DFT results

crystal; system; functional; remark; log10(net TOF / s⁻¹) at 150 °C, without competing reactions; log10(net TOF / s⁻¹) at 250 °C, without competing reactions; log10(net TOF / s⁻¹) at 350 °C, without competing reactions; log10(net TOF / s⁻¹) at 450 °C, without competing reactions
a-SiO₂ slab with 4.1 surface OH per nm²; reaction CoCp(CO)2 → Co(C5H5)(CO)* + CO (CoCp(CO)2 = dicarbonyl(cyclopentadienyl)cobalt), 1.45 nm² periodic slab, gas held at 10 Pa; transition-state theory on rev-vdW-DF2//r²SCAN+rVV10; "this method missed its lab check on sticking probabilities; one patch of a glass that a learned potential made; the slab has a lower form; with estimated vibrations"; -17.3; -14.0; -11.8; -10.1